## CaLaCu2 in P21/m
r²SCAN results
shear modulus G: 15.6 GPa
Young's modulus E: 41.7 GPa
Poisson's coefficient ν: 0.34
mass per unit volume: 5.20 g/cm³
K: 39.8 GPa
A_U: 1.8